## ZrGe2O6 in P-31m, trigonal
G0W0 with the Bethe-Salpeter equation (from r²SCAN) results
energy of the lowest-lying direct excitonic state at the G₀W₀+BSE level: 5.38 eV
calculated binding energy of the exciton associated with the optical gap: 0.73 eV